Computed values

TaPtAl (P6$_3$/mmc) by Boltzmann equation in r²SCAN (remark: without scattering by electrons; metallic, and in good metals electrons carry most of the heat; the lattice part leaves out scattering by electrons, so may be too high) => κ$_{ph}$ anisotropy ratio (max/min, 300 K, r2SCAN-BTE) 1.15, smallest principal value of the lattice thermal conductivity tensor at 300 K from the Boltzmann transport equation with r²SCAN 9.24 W m-1 K-1, orientationally averaged κ$_{lat}$ at 300 K from r2SCAN 9.7 W m-1 K-1
Sr$_4$Ga$_8$Ge$_{15}$ (I-42m) by Boltzmann equation in r²SCAN+rVV10 => κ$_{ph}$ anisotropy ratio (max/min, 300 K, r2SCAN-BTE) 1.10, smallest principal value of the lattice thermal conductivity tensor at 300 K from the Boltzmann transport equation with r²SCAN 1.10 W m-1 K-1, mean relative phonon linewidth at 300 K (dispersion-corrected r2SCAN) 1.9 %, direction-averaged lattice contribution to the thermal conductivity at 300 K from Boltzmann transport theory at the r2SCAN level 1.14 W m-1 K-1; vs experiment: Sr4Ga8Ge15 (type-I clathrate, Pm-3n): thermal conductivity = 1 W/(m K) (298 K)